First-principles data

- slab model of the monoclinic HfO2 (-101) surface (P21/c, free-standing, 8 cation layers), both in-plane lattice parameters strained by -3%, bare faces: HSE06 on r²SCAN+rVV10 geometries (remark: this method missed its lab check; the k-mesh can miss a band edge) ionisation energy (from the bulk band edge, mean of both faces) 7.61 eV
- Pbcn ZrO2 (100) slab in vacuum (8 cation layers), indices defined for lattice constants 5.0, 5.6, 5.2 Å, nothing adsorbed: one-shot HSE06 on r²SCAN+rVV10 orbitals and geometries (remark: not checked against measurements; the Pbcn crystal isn't quite a minimum; it may have no barrier to the lower form; only metastable; the k-mesh can miss a band edge) ionisation energy (mean of both faces) 8.01 eV, electron affinity (mean of both faces) 2.98 eV, calculated band gap (counting any surface states) 5.04 eV
- freestanding (101)-oriented Hf0.5Zr0.5O2 thin film 4 cation layers thick, cut from the ferroelectric orthorhombic Pca2_1 phase, polar axis along c, alternating Hf and Zr planes, 3 H2O adsorbed on each surface and 1 H⁺ transferred from the positive to the negative surface per 37 Å² cell: r²SCAN+rVV10 (remark: the same calculation in HSE06 missed its lab check; sensitive to the arrangement of H; the k-mesh can miss a band edge) ionisation energy (from the bulk band edge, polarization's positive face) 6.80 eV, ionisation energy (from the bulk band edge, polarization's negative face) 5.67 eV